With r²SCAN+rVV10, we obtain for SrLaTe2 (space group P-3m1) a variation of reflectance R with polarisation at 1064 nm of 15 points.